First-principles data

Formula & Case & Theory & Remark & Result \\
\hline
c-Si & nearest-neighbor Sn(Si)–C(i) pair, charge 0, Cs symmetry, local vibrational mode: the 3rd highest of 3, mostly of atoms other than the defect's C & DFT-r2SCAN & - & wave number within the harmonic approximation 533 cm-1; harmonic wavenumber for a supercell of 64 lattice sites with single-k-point sampling 539 cm-1 \\
gaseous SbH2F & name: fluorodihydridoantimony & ωB97X-D3(BJ) & - & ω_harm (mode 1 of 6, numbered by increasing wavenumber) 615 cm-1; ω_harm (mode 2 of 6, numbered by increasing wavenumber) 654 cm-1; ω_harm (mode 3 of 6, numbered by increasing wavenumber) 689 cm-1; ω_harm (mode 4 of 6, numbered by increasing wavenumber) 874 cm-1; ω_harm (mode 5 of 6, numbered by increasing wavenumber) 2000 cm-1; ω_harm (mode 6 of 6, numbered by increasing wavenumber) 2001 cm-1 \\
bare (-111) surface of monoclinic HfO2 & band of the antisymmetric deformation of CH3 bonded to N (the lower in wavenumber of 2 such; 2 modes per cell) at the reacting site after the step SiMe3(NMe2) → SiMe3* + NMe2*, 1.3 nm² cell & rev-vdW-DF2 & such values missed their lab check in r2SCAN+rVV10; the product may have lower forms & intensity-weighted average harmonic wavenumber 1424 cm-1 \\
β-Si3N4 & nearest-neighbor Al(Si)–Si(N) pair, charge +4, Cs symmetry, local vibrational mode: the highest of 3, mostly of atoms other than the defect's Al, in a phonon gap & PBEsol at r2SCAN's lattice & its lab check passed, but had no case like this & wave number within the harmonic approximation 789 cm-1 \\